Calculated properties

Compound & Space group & Functional & Computed smallest valence-to-conduction band separation at the same k-point [eV] & Computed electronic band gap E$_g$ with SOC included [eV] & Computed minimum vertical band gap in the presence of SOC [eV] \\
\hline
InCs$_3$I$_4$ & Cmmm & DFT-HSE06 & 3.77 & 3.57 & 3.66 \\